Relaxed structures from a DFT study of these cases:
- a Si vacancy with added 2 H near the interface of HfO2 on Si(001)
- a Si vacancy near the interface of HfO2 on Si(001)

They can include metastable forms and reference structures, such as a clean host or a free molecule. Learned potentials proposed many of the starting structures, and made any amorphous part.

A periodic cell (H6Hf39O90Si103), relaxed in r2SCAN:
238
Lattice="10.8885 0 0 0 10.8885 0 -0.3885 -0.5417 31.6355" pbc="T T T"
O 1.309 9.295 0.16
O 1.182 4.095 0.276
Si 7.632 8.34 0.395
Si 0.158 10.446 0.396
Si 5.348 10.667 0.423
Si 2.408 3.034 0.541
Si 7.433 3.137 0.744
Si 5.818 4.933 0.738
Si 10.87 5.148 0.652
Si 2.378 8.174 0.692
Si 1.231 1.274 1.68
Si 9.317 9.444 1.695
Si 6.522 1.29 1.841
Si 9.295 3.99 1.923
Si 3.962 4.062 1.944
Si 6.683 6.756 1.908
Si 3.914 9.461 1.879
Si 1.131 6.702 1.979
Si 10.713 2.563 3.146
Si 7.995 10.825 3.117
Si 2.536 -0.028 3.181
Si 5.263 8.084 3.236
Si 10.612 8.109 3.206
Si 5.206 2.603 3.292
Si 2.569 5.398 3.288
Si 8.038 5.426 3.303
Si 9.335 1.266 4.543
Si 1.168 3.973 4.545
Si 1.141 9.479 4.528
Si 6.645 9.473 4.54
Si 3.861 1.26 4.641
Si 6.611 4.017 4.58
Si 3.893 6.764 4.636
Si 9.365 6.763 4.666
Si 10.678 -0.077 5.924
Si 7.982 2.644 5.919
Si 2.495 8.123 5.938
Si 5.262 10.781 5.949
Si 2.517 2.653 5.956
Si 5.249 5.369 5.959
Si 10.732 5.355 5.951
Si 7.962 8.123 5.957
Si 1.156 1.286 7.28
Si 6.601 1.293 7.297
Si 3.877 4.019 7.33
Si 9.335 4.007 7.293
Si 1.179 6.732 7.329
Si 6.608 6.743 7.303
Si 3.888 9.421 7.323
Si 9.326 9.469 7.317
Si 2.521 -0.069 8.63
Si 10.719 2.663 8.638
Si 7.967 5.383 8.647
Si 7.95 -0.066 8.668
Si 5.242 2.652 8.681
Si 2.536 5.381 8.719
Si 5.22 8.018 8.705
Si 10.676 8.093 8.671
Si 3.834 1.295 10.02
Si 9.355 1.316 9.965
Si 6.599 4.051 10.03
Si 9.314 6.726 10.035
Si 6.564 9.435 10.008
Si 1.183 9.456 9.997
Si 1.152 4.021 10.06
Si 3.911 6.644 10.166
Si 5.187 -0.085 11.344
Si 10.68 -0.063 11.315
Si 8.067 2.75 11.288
Si 2.473 2.62 11.434
Si 10.698 5.407 11.424
Si 7.881 8.037 11.371
Si 2.538 8.124 11.394
Si 5.222 5.175 11.606
Si 6.681 1.328 12.452
Si 9.326 9.42 12.586
Si 1.059 1.297 12.761
Si 9.323 4.086 12.812
Si 1.231 6.747 12.761
Si 6.541 6.712 12.842
Si 3.822 9.512 12.802
Si 3.795 3.703 13.062
H 5.966 2.171 13.437
Si 7.981 0.003 13.782
Si 10.706 8.177 13.992
Si 2.49 0.081 14.158
Si 10.71 2.761 14.18
Si 2.594 5.387 14.176
Si 8.007 5.479 14.224
Si 5.152 8.119 14.162
H 5.653 3.668 14.838
Si 3.851 1.839 15.069
Si 6.517 9.746 15.138
Si 9.146 1.376 15.263
Si 1.094 9.528 15.438
Si 9.368 6.931 15.456
Si 1.149 4.214 15.59
Si 3.861 6.776 15.682
Si 6.668 4.283 15.751
Si 5.289 0.408 16.437
Si 7.949 8.517 16.441
Si 10.258 -0.191 16.531
Si 1.924 7.716 16.677
Si 7.622 2.397 16.757
Si 2.854 3.122 16.837
Si 0.222 6.017 16.767
O 6.437 1.325 17.217
Si 5.127 5.333 17.197
O 9.092 9.599 17.186
O 6.801 7.856 17.351
O 4.344 10.545 17.535
O 4.011 4.114 17.588
O 10.56 0.499 17.993
H 8.376 2.804 17.969
H 2.131 8.122 18.086
O 2.377 2.322 18.187
O -0.04 5.53 18.287
O 5.728 5.822 18.645
Hf 6.048 7.981 19.206
Hf 9.285 10.232 19.3
Hf 1.016 1.452 19.4
O 3.948 7.974 19.541
O 7.869 8.877 19.451
Hf 3.684 10.109 19.453
O 1.654 10.351 19.457
O 10.578 2.874 19.752
O 8.107 0.873 19.87
O 8.558 6.148 19.869
O 4.297 1.141 20.01
O 6.01 3.046 20.016
Hf 10.118 4.876 20
O 5.616 9.859 20.127
Hf 3.977 3.223 20.189
O 10.214 8.747 20.289
O 2.531 4.621 20.479
Hf 6.871 4.964 20.505
Hf 6.245 0.931 20.715
O 8.525 3.771 20.694
O 10.524 0.4 20.76
O 6.578 7.158 20.918
O 2.09 2.047 21.021
O 4.858 5.098 21.101
Hf 3.359 6.668 21.118
Hf 8.49 7.879 21.227
Hf 9.237 1.998 21.381
Hf 0.933 9.603 21.409
O 2.982 10.107 21.485
O 0.392 5.287 21.55
O 1.562 7.654 21.578
O 7.602 9.833 21.912
O 7.332 1.911 22.186
O 4.1 2.883 22.226
Hf 1.705 3.821 22.271
O 4.412 7.778 22.299
O 9.181 6.313 22.429
O -0.185 2.833 22.544
O 6.942 4.893 22.546
O 5.285 0.361 22.557
Hf 3.249 0.836 22.651
O 10.183 8.722 22.817
O 3.08 5.482 22.929
Hf 5.76 9.076 22.872
Hf 0.206 6.768 23.005
O 1.133 -0.259 23.221
Hf 5.033 4.53 23.233
O 9.281 0.764 23.374
O 7.498 7.959 23.359
O 2.099 2.236 23.636
Hf 8.67 9.764 23.731
Hf 7.883 5.988 24.041
Hf 0.277 1.48 24.056
Hf 6.811 1.492 24.102
O 0.914 5.042 24.065
O 1.671 7.731 24.339
O 3.386 -0.308 24.425
O 5.977 3.231 24.445
O 5.768 5.992 24.521
O 6.702 10.371 24.465
O 9.983 6.647 24.847
O 5.05 8.554 24.776
Hf 2.659 6.007 24.957
O 3.688 4.248 25.074
O 8.601 4.397 25.225
Hf 1.714 9.582 25.239
O 0.312 2.853 25.525
O 5.146 1.313 25.593
O 8.033 1.513 25.749
O 8.888 9.59 25.71
O 0.783 0.398 25.766
Hf -0.315 4.793 25.771
O 7.708 6.975 25.905
Hf 4.823 10.258 25.905
Hf 5.742 7.216 26.143
Hf 4.442 3.003 26.374
O 3.711 6.835 26.499
O 1.464 5.661 26.56
Hf 9.47 7.751 26.582
O 0.392 8.718 26.714
O 3.089 9.498 26.77
Hf 7.856 3.271 26.859
O 5.994 4.18 26.909
O 6.265 9.161 27.068
Hf 8.057 -0.168 27.323
Hf 0.538 1.814 27.343
O 2.575 2.677 27.329
O 9.836 3.367 27.354
O 9.956 5.976 27.526
O 9.87 0.485 27.843
O 4.556 0.284 27.947
O 7.145 1.665 28.015
Hf 2.407 6.656 28.141
O 6.162 6.699 28.15
O 8.955 8.89 28.218
O 1.484 0.213 28.541
O 3.741 5.255 28.667
Hf -0.023 9.713 28.686
O 4.792 2.918 28.783
O 7.88 4.286 28.756
Hf 3.161 9.922 28.811
Hf 5.913 4.85 28.91
Hf 10.163 4.605 29.026
O 1.675 8.454 28.997
O 0.596 2.954 29.079
O 6.982 -0.48 29.206
Hf 2.573 3.591 29.152
O 1.271 5.344 29.198
O 4.377 8.382 29.216
Hf 6.367 8.452 29.204
Hf 5.691 1.136 29.285
O 7.495 7.32 30.504
O 10.24 10.233 30.51
O 4.434 -0.085 30.628
O 2.803 2.405 30.752
O 5.367 4.828 30.816
H 7.248 2.262 30.893
O 9.8 5.096 30.91
H 2.645 6.953 31.174
O 6.073 8.97 31.574

A periodic cell (H6Hf39O90Si103), relaxed in r2SCAN:
238
Lattice="10.8885 0 0 0 10.8885 0 -0.3885 -0.5417 31.6355" pbc="T T T"
O 1.342 9.344 0.152
O 1.2 4.139 0.265
Si 7.647 8.372 0.371
Si 0.17 10.472 0.395
Si 5.371 10.705 0.421
Si 2.414 3.063 0.528
Si 10.878 5.18 0.646
Si 7.459 3.172 0.719
Si 5.838 4.965 0.715
Si 2.405 8.212 0.673
Si 1.248 1.304 1.668
Si 9.337 9.464 1.681
Si 6.553 1.328 1.826
Si 9.315 4.013 1.917
Si 3.985 4.094 1.913
Si 6.708 6.784 1.886
Si 3.941 9.491 1.869
Si 1.155 6.738 1.955
Si 8.028 -0.031 3.095
Si 10.739 2.591 3.135
Si 2.565 0.007 3.164
Si 5.295 8.114 3.217
Si 10.641 8.141 3.186
Si 5.232 2.647 3.261
Si 2.599 5.433 3.257
Si 8.062 5.459 3.285
Si 9.369 1.288 4.528
Si 1.205 4.006 4.516
Si 1.17 9.511 4.505
Si 6.682 9.505 4.513
Si 3.894 1.31 4.611
Si 6.636 4.046 4.558
Si 3.924 6.793 4.61
Si 9.397 6.792 4.639
Si 10.715 -0.052 5.91
Si 5.311 -0.048 5.901
Si 2.545 2.688 5.935
Si 8.015 2.671 5.888
Si 5.278 5.398 5.935
Si 10.771 5.389 5.914
Si 2.531 8.158 5.906
Si 8.004 8.156 5.93
Si 9.376 4.035 7.243
Si 3.927 9.498 7.248
Si 1.187 1.319 7.264
Si 6.663 1.311 7.282
Si 3.908 4.049 7.308
Si 1.211 6.767 7.294
Si 6.648 6.773 7.263
Si 9.371 9.485 7.304
Si 2.566 -0.036 8.601
Si 5.29 2.673 8.638
Si 10.729 2.687 8.609
Si 8.029 5.413 8.593
Si 5.272 8.124 8.599
Si 8.018 -0.05 8.671
Si 2.557 5.422 8.683
Si 10.725 8.116 8.663
Si 3.901 1.311 9.985
Si 9.418 1.328 9.991
Si 1.153 4.044 10.012
Si 6.67 4.071 9.951
Si 9.361 6.735 10.019
Si 3.936 6.811 10.007
Si 6.627 9.438 9.994
Si 1.231 9.496 9.985
Si 5.242 -0.092 11.318
Si 2.523 2.672 11.336
Si 8.069 2.737 11.284
Si 5.312 5.431 11.309
Si -0.088 -0.022 11.363
Si 10.705 5.398 11.428
Si 7.962 8.048 11.38
Si 2.574 8.168 11.385
Si 6.721 1.283 12.475
Si 3.861 4.127 12.585
Si 9.41 9.436 12.594
Si 1.246 6.769 12.731
Si 1.255 1.333 12.812
Si 9.331 4.027 12.814
Si 6.609 6.677 12.821
Si 3.916 9.509 12.809
H 4.702 3.281 13.448
H 5.97 2.041 13.494
Si 8.046 -0.025 13.799
Si -0.164 8.124 14
Si 2.643 5.417 14.089
Si 5.225 8.064 14.149
Si 2.744 0.136 14.242
Si -0.114 2.712 14.165
Si 7.823 5.185 14.251
Si 6.678 9.587 15.151
Si 9.258 1.297 15.288
Si 9.388 6.683 15.402
Si 1.215 9.491 15.435
Si 1.308 4.095 15.51
Si 4.303 1.633 15.699
Si 6.264 3.674 15.735
Si 3.925 6.704 15.651
Si 8.111 8.326 16.433
Si 10.35 10.587 16.561
Si 0.302 5.868 16.704
Si 1.974 7.623 16.65
Si 5.635 -0.013 16.811
Si 7.713 2.196 16.838
Si 2.897 3.03 16.954
Si 5.073 5.17 17.194
O 9.225 9.436 17.183
O 6.971 7.663 17.343
O 6.871 0.893 17.468
O 3.869 4.135 17.788
H 8.446 2.856 17.949
O 10.562 0.429 18.026
O 4.986 9.883 17.961
H 2.158 7.998 18.071
O -0.013 5.415 18.224
O 2.286 2.268 18.253
O 5.751 5.767 18.558
Hf 5.965 8.008 19.047
Hf 9.207 10.243 19.304
O 7.701 8.999 19.409
Hf 0.969 1.392 19.479
O 1.655 10.289 19.545
O 3.897 7.897 19.583
Hf 3.663 10.012 19.705
O 10.559 2.845 19.797
O 8.087 0.912 19.925
O 4.321 1.077 19.92
O 8.573 6.163 19.852
O 5.964 3.028 20.024
Hf 10.106 4.866 19.97
Hf 3.927 3.19 20.211
O 10.1 8.759 20.298
O 2.46 4.567 20.505
Hf 6.824 4.969 20.456
O 5.475 9.74 20.622
O 8.495 3.79 20.668
O 10.473 0.381 20.797
Hf 6.234 0.91 20.78
O 6.512 7.143 20.763
O 2.082 1.981 21.07
O 4.802 5.071 21.056
Hf 3.322 6.628 21.143
Hf 8.38 7.864 21.18
Hf 9.194 2.021 21.398
Hf 0.844 9.587 21.48
O 0.327 5.288 21.551
O 1.506 7.653 21.582
O 2.937 10.085 21.635
O 7.608 9.906 21.893
O 7.289 1.964 22.195
O 4.047 2.889 22.249
Hf 1.649 3.822 22.296
O 4.405 7.682 22.333
O 9.124 6.36 22.424
O 6.887 4.951 22.505
O 5.234 0.478 22.646
O -0.23 2.838 22.572
Hf 3.192 0.88 22.747
O 10.165 8.745 22.844
Hf 5.691 9.122 22.755
O 3.027 5.449 22.941
Hf 0.148 6.777 23.005
Hf 5.005 4.539 23.231
O 1.059 -0.242 23.272
O 7.408 7.978 23.259
O 9.21 0.787 23.401
O 2.033 2.267 23.688
Hf 8.61 9.771 23.722
Hf 7.827 6.022 24.024
Hf 0.201 1.489 24.096
Hf 6.774 1.504 24.104
O 0.857 5.055 24.066
O 1.627 7.745 24.347
O 5.975 3.264 24.424
O 6.667 10.371 24.438
O 3.297 -0.241 24.494
O 5.719 6.008 24.519
O 9.929 6.67 24.845
O 4.963 8.603 24.757
Hf 2.612 6.011 24.955
O 3.656 4.257 25.096
O 8.543 4.432 25.218
Hf 1.654 9.592 25.268
O 0.248 2.874 25.546
O 5.121 1.347 25.596
O 8.861 9.63 25.71
O 0.724 0.413 25.803
O 7.993 1.528 25.769
Hf 10.513 4.817 25.774
O 7.647 7.054 25.851
Hf 4.781 10.286 25.899
Hf 5.671 7.27 26.102
Hf 4.386 3.012 26.407
O 3.657 6.848 26.495
O 1.408 5.675 26.553
Hf 9.405 7.784 26.577
O 0.346 8.721 26.736
O 3.052 9.501 26.79
Hf 7.798 3.302 26.852
O 5.941 4.206 26.9
O 6.229 9.213 27.054
Hf 8.009 -0.121 27.316
O 2.51 2.708 27.344
Hf 0.481 1.84 27.366
O 9.775 3.395 27.363
O 9.891 6.005 27.516
O 4.495 0.336 27.945
O 9.82 0.51 27.87
O 7.094 1.714 28.021
Hf 2.334 6.682 28.125
O 6.117 6.746 28.115
O 8.895 8.912 28.221
O 1.436 0.234 28.555
O 7.828 4.337 28.747
O 3.677 5.302 28.684
Hf -0.068 9.734 28.688
O 4.736 2.965 28.766
Hf 3.125 9.943 28.812
Hf 5.86 4.904 28.883
Hf 10.092 4.638 29.024
O 1.643 8.475 29.004
O 0.534 2.988 29.097
O 6.938 -0.43 29.195
Hf 2.511 3.632 29.157
O 1.202 5.381 29.188
O 4.383 8.454 29.246
Hf 6.367 8.491 29.18
Hf 5.635 1.179 29.282
O 7.495 7.351 30.479
O 10.214 10.243 30.518
O 4.432 -0.029 30.65
O 2.787 2.423 30.73
O 5.362 4.868 30.799
H 7.283 2.297 30.875
O 9.772 5.12 30.921
H 2.67 6.995 31.153
O 6.097 9.012 31.571

A periodic cell (H6Hf39O90Si103), relaxed in r2SCAN:
238
Lattice="10.8885 0 0 0 10.8885 0 -0.3885 -0.5417 31.6355" pbc="T T T"
O 1.339 9.382 0.156
O 1.186 4.173 0.274
Si 7.64 8.408 0.39
Si 0.159 10.503 0.393
Si 5.363 10.735 0.432
Si 2.399 3.098 0.544
Si 10.863 5.215 0.644
Si 7.446 3.206 0.733
Si 5.829 5 0.716
Si 2.395 8.247 0.687
Si 1.227 1.341 1.674
Si 9.327 9.508 1.694
Si 6.533 1.37 1.845
Si 3.97 4.141 1.919
Si 9.299 4.058 1.925
Si 6.69 6.823 1.894
Si 3.926 9.531 1.881
Si 1.133 6.778 1.962
Si 8.014 0.014 3.108
Si 10.722 2.635 3.143
Si 2.546 0.049 3.173
Si 5.28 8.156 3.228
Si 10.626 8.185 3.199
Si 5.212 2.699 3.278
Si 2.584 5.477 3.266
Si 8.046 5.504 3.294
Si 9.35 1.339 4.541
Si 1.188 4.051 4.524
Si 1.151 9.559 4.519
Si 6.663 9.553 4.524
Si 3.869 1.356 4.62
Si 6.616 4.106 4.574
Si 3.905 6.842 4.622
Si 9.376 6.842 4.651
Si 5.286 0 5.91
Si 10.695 0.001 5.928
Si 2.523 2.735 5.95
Si 7.989 2.725 5.896
Si 10.754 5.437 5.919
Si 2.513 8.208 5.918
Si 7.985 8.211 5.945
Si 5.265 5.467 5.96
Si 9.347 4.094 7.243
Si 1.162 1.37 7.29
Si 6.632 1.368 7.287
Si 3.899 4.095 7.311
Si 1.195 6.813 7.3
Si 6.628 6.858 7.303
Si 9.344 9.545 7.322
Si 3.903 9.55 7.265
Si 2.551 0.017 8.627
Si 10.679 2.742 8.617
Si 8.012 5.475 8.606
Si 7.977 0.018 8.688
Si 5.271 2.725 8.657
Si 2.552 5.463 8.677
Si 5.251 8.222 8.657
Si 10.707 8.169 8.664
Si 3.882 1.37 10.018
Si 9.362 1.385 10.014
Si 1.13 4.091 9.985
Si 6.662 4.124 9.961
Si 3.933 6.839 10.014
Si 9.342 6.806 10.024
Si 1.21 9.539 9.992
Si 6.587 9.581 10.076
Si 10.747 0.022 11.349
Si 2.459 2.71 11.328
Si 8.037 2.82 11.35
Si 5.306 5.46 11.333
Si 10.727 5.46 11.396
Si 7.924 8.127 11.375
Si 2.576 8.199 11.368
Si 5.228 0.107 11.487
Si 3.856 4.1 12.564
Si 9.353 9.51 12.595
Si 6.673 1.558 12.722
Si 1.264 6.796 12.717
Si 1.194 1.341 12.8
Si 9.398 4.104 12.793
Si 6.63 6.731 12.814
Si 3.895 9.522 12.807
H 4.683 3.128 13.313
Si 8.004 0.081 13.855
Si 10.681 8.135 13.961
Si 2.669 5.412 14.101
Si 5.23 8.092 14.138
Si 2.502 -0.062 14.208
Si -0.124 2.736 14.173
Si 7.995 5.349 14.216
H 4.815 1.821 14.737
Si 6.699 9.588 15.156
Si 9.282 1.314 15.345
Si 9.486 6.737 15.405
Si 1.112 9.374 15.428
Si 6.623 3.913 15.482
Si 1.337 4.075 15.51
Si 3.963 6.705 15.632
Si 3.883 1.145 15.685
Si 8.135 8.319 16.419
Si 10.35 10.568 16.571
Si 0.361 5.844 16.716
Si 2.016 7.59 16.654
Si 5.558 -0.083 16.796
Si 7.67 2.272 16.78
Si 2.922 2.935 16.905
Si 5.195 5.127 17.041
O 9.184 9.465 17.201
O 6.614 1.086 17.32
O 6.999 7.616 17.302
O 4.053 3.986 17.546
O 10.612 0.38 18.039
H 8.334 2.808 17.996
O 5.062 9.802 18.011
H 2.183 8.044 18.053
O 0.006 5.391 18.225
O 2.354 2.33 18.316
O 5.788 5.679 18.478
Hf 5.987 7.943 19.002
Hf 9.228 10.196 19.313
O 7.715 8.944 19.399
Hf 1.006 1.361 19.471
O 3.923 7.836 19.573
O 1.688 10.258 19.556
Hf 3.691 9.947 19.729
O 10.584 2.803 19.786
O 8.593 6.117 19.842
O 8.088 0.866 19.878
O 4.332 1.017 19.919
O 5.973 2.968 20.033
Hf 10.127 4.826 19.963
Hf 3.939 3.131 20.201
O 10.112 8.712 20.314
Hf 6.835 4.915 20.419
O 2.48 4.523 20.487
O 8.512 3.744 20.647
O 6.519 7.076 20.72
O 5.492 9.692 20.653
O 10.491 0.346 20.788
Hf 6.251 0.864 20.772
O 4.819 5.024 21.029
O 2.094 1.932 21.08
Hf 3.347 6.582 21.135
Hf 8.374 7.811 21.162
Hf 9.216 1.98 21.379
O 0.348 5.252 21.544
Hf 0.864 9.552 21.486
O 1.53 7.618 21.577
O 2.962 10.035 21.653
O 7.636 9.879 21.882
O 7.317 1.915 22.178
O 4.052 2.855 22.238
Hf 1.667 3.786 22.287
O 4.435 7.631 22.328
O 9.146 6.333 22.417
O 6.906 4.927 22.479
O -0.219 2.8 22.559
O 5.249 0.455 22.65
Hf 3.204 0.847 22.751
Hf 5.699 9.093 22.756
O 3.046 5.405 22.932
O 10.204 8.72 22.866
Hf 0.168 6.745 22.999
Hf 5.031 4.504 23.213
O 7.414 7.941 23.232
O 1.083 -0.263 23.267
O 9.228 0.749 23.401
O 2.046 2.24 23.689
Hf 8.629 9.735 23.709
Hf 7.84 5.989 24.009
Hf 0.214 1.46 24.093
Hf 6.794 1.469 24.088
O 0.873 5.022 24.059
O 1.651 7.71 24.346
O 6.015 3.235 24.392
O 6.681 10.335 24.434
O 3.308 -0.267 24.501
O 5.731 5.974 24.509
O 9.944 6.641 24.839
O 4.967 8.574 24.756
Hf 2.631 5.971 24.946
O 3.676 4.215 25.093
O 8.554 4.406 25.207
Hf 1.667 9.559 25.267
O 0.255 2.845 25.543
O 5.136 1.327 25.586
O 8.876 9.604 25.703
O 0.736 0.384 25.802
O 8.005 1.499 25.763
Hf 10.523 4.79 25.766
O 7.658 7.032 25.833
Hf 4.796 10.263 25.893
Hf 5.681 7.239 26.092
Hf 4.382 2.974 26.416
O 1.419 5.641 26.543
O 3.668 6.814 26.489
Hf 9.416 7.761 26.567
O 0.361 8.689 26.736
Hf 7.8 3.278 26.838
O 3.066 9.471 26.79
O 5.939 4.176 26.893
O 6.242 9.19 27.047
Hf 8.019 -0.142 27.302
O 2.511 2.682 27.35
Hf 0.484 1.815 27.364
O 9.775 3.37 27.356
O 9.899 5.98 27.507
O 4.501 0.323 27.934
O 9.828 0.483 27.864
O 7.102 1.695 28.011
Hf 2.33 6.659 28.11
O 6.126 6.727 28.111
O 8.905 8.885 28.215
O 1.44 0.211 28.556
O 7.829 4.319 28.737
O 3.675 5.286 28.681
Hf -0.064 9.71 28.693
O 4.737 2.947 28.775
Hf 3.131 9.923 28.804
Hf 5.859 4.883 28.876
Hf 10.086 4.618 29.018
O 1.652 8.454 29.004
O 0.53 2.969 29.095
O 6.947 -0.446 29.187
Hf 2.504 3.62 29.158
O 1.199 5.363 29.181
Hf 6.381 8.477 29.172
Hf 5.643 1.16 29.274
O 4.403 8.456 29.26
O 7.498 7.378 30.503
O 10.204 10.25 30.512
O 4.436 -0.012 30.652
O 2.775 2.443 30.751
O 5.372 4.887 30.795
H 7.271 2.322 30.891
O 9.766 5.135 30.908
H 2.663 7.022 31.174
O 6.095 9.046 31.598

A periodic cell (H6Hf39O90Si103, charge +1, net moment 1 μB), relaxed in r2SCAN:
238
Lattice="10.8885 0 0 0 10.8885 0 -0.3885 -0.5417 31.6355" pbc="T T T"
O 1.339 9.332 0.158
O 1.201 4.128 0.273
Si 7.65 8.366 0.369
Si 0.171 10.463 0.394
Si 5.375 10.7 0.419
Si 2.418 3.055 0.524
Si -0.009 5.171 0.644
Si 7.462 3.163 0.719
Si 5.84 4.954 0.713
Si 2.406 8.201 0.667
Si 1.25 1.295 1.663
Si 9.339 9.456 1.681
Si 6.555 1.32 1.827
Si 9.316 4.004 1.913
Si 3.989 4.081 1.914
Si 6.71 6.776 1.881
Si 3.943 9.481 1.861
Si 1.158 6.728 1.952
Si 8.027 -0.04 3.092
Si 10.74 2.58 3.128
Si 2.565 -0.006 3.156
Si 5.295 8.104 3.209
Si 10.643 8.129 3.181
Si 5.234 2.634 3.264
Si 2.601 5.42 3.252
Si 8.064 5.45 3.279
Si 9.368 1.279 4.52
Si 1.205 3.994 4.508
Si 1.169 9.501 4.496
Si 6.68 9.495 4.506
Si 3.889 1.292 4.606
Si 6.642 4.038 4.552
Si 3.925 6.783 4.6
Si 9.398 6.783 4.633
Si 5.305 -0.065 5.898
Si 10.709 -0.065 5.899
Si 2.538 2.671 5.927
Si 8.019 2.663 5.885
Si 5.281 5.389 5.924
Si 10.773 5.376 5.906
Si 2.53 8.145 5.896
Si 8.003 8.148 5.921
Si 9.384 4.03 7.242
Si 3.918 9.476 7.247
Si 1.175 1.303 7.254
Si 6.654 1.306 7.265
Si 3.911 4.032 7.284
Si 1.211 6.756 7.283
Si 6.649 6.765 7.251
Si 9.365 9.481 7.296
Si 2.55 -0.054 8.591
Si 5.283 2.667 8.628
Si 10.727 2.667 8.615
Si 8.032 5.411 8.584
Si 5.274 8.102 8.6
Si 10.722 8.106 8.65
Si 8.002 -0.049 8.653
Si 2.567 5.395 8.664
Si 6.675 4.06 9.932
Si 3.894 1.292 9.96
Si 9.378 1.333 9.986
Si 1.171 4.038 10.003
Si 9.36 6.735 10.007
Si 3.925 6.774 10.003
Si 6.61 9.449 9.973
Si 1.215 9.484 9.977
Si 5.216 -0.098 11.314
Si -0.131 -0.023 11.33
Si 8.04 2.743 11.31
Si 5.361 5.404 11.346
Si 7.95 8.072 11.344
Si 2.531 2.612 11.368
Si 10.717 5.381 11.401
Si 2.569 8.134 11.362
Si 6.6 1.355 12.489
Si 3.778 4.192 12.514
Si 9.352 9.478 12.575
Si 1.245 6.742 12.704
Si 1.174 1.31 12.804
Si 9.352 4.048 12.799
Si 6.632 6.737 12.816
Si 3.883 9.477 12.778
H 5.72 2.16 13.398
Si 7.972 0.034 13.811
Si 10.689 8.131 13.962
Si 5.215 8.09 14.138
Si 2.535 -0.045 14.184
Si -0.141 2.721 14.176
Si 2.665 5.394 14.152
Si 8.002 5.381 14.215
H 5.551 3.576 14.814
Si 6.659 9.604 15.16
Si 9.202 1.331 15.299
Si 9.457 6.781 15.416
Si 1.096 9.425 15.419
Si 1.289 4.088 15.53
Si 3.817 1.188 15.708
Si 6.615 4.144 15.703
Si 3.926 6.756 15.653
Si 8.092 8.355 16.454
Si 10.305 -0.269 16.561
Si 0.322 5.88 16.727
Si 1.969 7.639 16.659
Si 5.523 -0.035 16.778
Si 7.631 2.299 16.783
Si 2.911 3.005 16.918
Si 5.156 5.277 17.162
O 9.167 9.498 17.195
O 6.59 1.117 17.319
O 6.966 7.648 17.342
O 4.05 4.059 17.532
O 10.587 0.445 18.012
H 8.356 2.836 17.96
O 5.027 9.86 17.992
H 2.183 8.057 18.062
O -0.023 5.421 18.23
O 2.363 2.395 18.328
O 5.687 5.821 18.603
Hf 5.972 8.018 19.078
Hf 9.229 10.25 19.318
O 7.727 8.992 19.408
Hf 0.997 1.422 19.478
O 1.669 10.317 19.535
O 3.896 7.907 19.597
Hf 3.667 10.011 19.727
O 10.564 2.854 19.782
O 8.564 6.162 19.847
O 8.078 0.914 19.881
O 4.337 1.071 19.929
O 5.974 3.041 20.032
Hf 10.101 4.874 19.988
Hf 3.946 3.18 20.242
O 10.124 8.76 20.298
O 2.487 4.572 20.5
Hf 6.829 4.974 20.488
O 5.491 9.732 20.632
O 8.504 3.791 20.682
O 10.484 0.396 20.784
Hf 6.245 0.897 20.786
O 6.523 7.158 20.796
O 2.086 1.98 21.081
O 4.817 5.072 21.092
Hf 3.33 6.627 21.156
Hf 8.398 7.875 21.192
Hf 9.204 2.02 21.398
O 0.348 5.293 21.549
Hf 0.853 9.592 21.486
O 1.517 7.66 21.588
O 2.942 10.084 21.641
O 7.638 9.909 21.884
O 7.3 1.951 22.192
O 4.055 2.88 22.262
Hf 1.657 3.826 22.301
O 4.408 7.687 22.347
O 9.138 6.358 22.417
O 6.906 4.942 22.523
O -0.225 2.84 22.564
O 5.24 0.468 22.653
Hf 3.196 0.873 22.768
O 10.178 8.748 22.842
Hf 5.708 9.113 22.763
O 3.03 5.448 22.948
Hf 0.16 6.78 23.01
O 1.069 -0.232 23.269
Hf 5.014 4.542 23.25
O 7.433 7.984 23.267
O 9.223 0.791 23.398
O 2.038 2.274 23.693
Hf 8.625 9.777 23.731
Hf 7.844 6.026 24.032
Hf 0.207 1.494 24.1
Hf 6.783 1.502 24.108
O 0.861 5.054 24.068
O 5.985 3.261 24.433
O 1.632 7.746 24.354
O 6.687 10.369 24.436
O 3.298 -0.241 24.507
O 5.733 6.014 24.521
O 9.934 6.673 24.845
O 4.975 8.608 24.761
Hf 2.617 6.011 24.963
O 3.668 4.261 25.1
O 8.552 4.433 25.22
Hf 1.658 9.589 25.282
O 5.131 1.342 25.597
O 0.255 2.875 25.55
O 8.878 9.631 25.715
O 0.723 0.412 25.804
O 8.004 1.527 25.769
Hf 10.52 4.817 25.777
O 7.655 7.055 25.858
Hf 4.786 10.285 25.907
Hf 5.678 7.271 26.107
Hf 4.395 3.009 26.41
O 3.664 6.85 26.497
O 1.413 5.674 26.557
Hf 9.411 7.783 26.584
O 0.356 8.717 26.748
O 3.058 9.498 26.798
Hf 7.804 3.303 26.853
O 5.947 4.208 26.903
O 6.238 9.213 27.057
Hf 8.018 -0.119 27.318
O 2.517 2.708 27.344
Hf 0.487 1.839 27.37
O 9.781 3.394 27.366
O 9.898 6.003 27.519
O 4.5 0.336 27.947
O 9.826 0.51 27.876
O 7.098 1.714 28.019
Hf 2.338 6.683 28.13
O 6.123 6.746 28.117
O 8.899 8.911 28.225
O 1.442 0.233 28.559
O 3.683 5.305 28.686
Hf -0.061 9.733 28.692
O 4.74 2.965 28.764
O 7.833 4.335 28.75
Hf 3.131 9.942 28.819
Hf 5.867 4.904 28.883
Hf 10.098 4.636 29.025
O 1.652 8.476 29.015
O 0.542 2.988 29.099
O 6.944 -0.427 29.2
Hf 2.519 3.633 29.154
O 1.207 5.381 29.193
Hf 6.379 8.492 29.178
Hf 5.641 1.179 29.28
O 4.396 8.459 29.253
O 7.5 7.346 30.481
O 10.214 10.239 30.522
O 4.437 -0.027 30.656
O 2.794 2.422 30.731
O 5.361 4.859 30.801
H 7.29 2.284 30.878
O 9.773 5.114 30.924
H 2.67 6.982 31.148
O 6.105 9.01 31.578
